Within PBEsol, CaRuN<sub>3</sub> [Cmcm] is found to have a DOS within ~0.2 eV of E<sub>F</sub> of 0.442 states/eV per atom.